{"compound": "Sr2MnSnO6", "space_group": "P-3m1", "method": "DFT (PBE)", "magnetic moment per atom [μB/atom]": 0.30}